| formula | space group | functional | calculated band gap [eV] |
|---|---|---|---|
| Cs2MgCrH6 | No. 164 | HSE | 2.05 |